1. Sc6NiTe2 (P31m, #157): PBEsol unit-cell parameter a 7.687 Å, c lattice constant 3.681 Å
2. Y2ScNbO7 (Cm, #8): PBE unit-cell parameter a 6.827 Å, unit cell dimension b 9.580 Å, c lattice constant 5.496 Å, density 4.020 g cm⁻³, mean NN distance 1.978 Å, β (conventional cell) 100.6 °
3. B20 NiSi (P213): PBEsol unit-cell parameter a 4.468 Å, density 6.462 g cm⁻³, mean NN distance 2.342 Å, smallest interatomic separation 2.342 Å [lab value: NiSi (orthorhombic, Pnma): density = 5.97 g/cm³ (calculated from X-ray lattice constants)]
4. Al2TeSe, As_{Te} in a sheet, 1 out of 9: PBE unit-cell parameter a 3.949 Å, thickness d from the bottommost to the topmost atom 5.036 Å, avg. dopant–NN distance (3 neighbors) 2.421 Å, relative change in area per atom -0.132 %
5. Ti3NbCN3 (R3m, #160), Mo_{Ti} (site 1 of 3), 1 out of 12: PBEsol unit-cell parameter a 3.025 Å, c lattice constant 29.65 Å, avg. dopant–NN distance (6 neighbors) 2.158 Å, relative change in mean atomic volume 0.364 %
6. SnSiGe2 (Pm, #6), Ga_{Si} (site 1 of 3), 1 out of 6: PBE unit-cell parameter a 7.266 Å, unit cell dimension b 4.153 Å, c lattice constant 10.25 Å, avg. dopant–NN distance (4 neighbors) 2.491 Å, relative change in mean atomic volume 0.475 %
7. Au3Ag3Sn2 (Amm2, #38), In_{Au} (site 2 of 2), 1 out of 12: PBE unit-cell parameter a 4.931 Å, unit cell dimension b 6.176 Å, c lattice constant 10.42 Å, avg. dopant–NN distance (12 neighbors) 3.076 Å, relative change in mean atomic volume 1.496 %
8. L11 PdPt, Li_{Pd}, 1 out of 16: LDA unit-cell parameter a 2.726 Å, c lattice constant 13.42 Å, avg. dopant–NN distance (12 neighbors) 2.695 Å, relative change in mean atomic volume -0.632 %
9. Ga2AlP2As (Imm2): PBEsol unit-cell parameter a 3.903 Å, unit cell dimension b 3.904 Å, c lattice constant 16.56 Å, density 3.993 g cm⁻³, mean NN distance 2.380 Å, smallest interatomic separation 2.367 Å
10. MgBrI, sheet: PBEsol unit-cell parameter a 3.983 Å, thickness d from the bottommost to the topmost atom 3.163 Å
11. zinc blende SnGe, Ga_{Sn}, 1 out of 16: PBE unit-cell parameter a 6.177 Å, avg. dopant–NN distance (4 neighbors) 2.527 Å, relative change in mean atomic volume -1.399 %
12. Ga2Al3P4As (R3m, #160): PBEsol unit-cell parameter a 3.890 Å, c lattice constant 47.63 Å, density 3.345 g cm⁻³, mean NN distance 2.370 Å, smallest interatomic separation 2.356 Å
13. SnGe2SiO8 (C2/m, #12), Al_{Sn}, 1 out of 4: r2SCAN unit-cell parameter a 8.768 Å, unit cell dimension b 5.802 Å, c lattice constant 4.437 Å, avg. dopant–NN distance (6 neighbors) 1.910 Å, relative change in mean atomic volume -1.748 %
14. BaHfO2 (R3m, #160): PBE unit-cell parameter a 3.705 Å, c lattice constant 20.70 Å, density 7.043 g cm⁻³, mean NN distance 2.167 Å, smallest interatomic separation 1.953 Å
15. Ga2AlP3 (P3m1): PBEsol unit-cell parameter a 3.855 Å, c lattice constant 18.87 Å
16. ScV2N2Br (P-6m2): PBE unit-cell parameter a 3.123 Å, c lattice constant 9.375 Å